Calculated properties

Compound  System  Method  Remark  C_Q (e²qQ/h) of ⁶⁷Zn [MHz]
InGaZnO4 with an amorphous structure  Zn atom (bonded to 4 O and 1 H; to 4 O without the defect; 1.77 Å from the defect) at interstitial H (charge -1; as H on metal; nearest metals Zn at 1.6 Å, Zn at 1.8 Å, In at 2.7 Å, In at 2.7 Å and Zn at 3.2 Å)  LAK on r2SCAN geometries  such values missed their lab check; a learned potential made the glass; usually not the lowest form at this charge; includes a lasting rearrangement of the glass  -13.3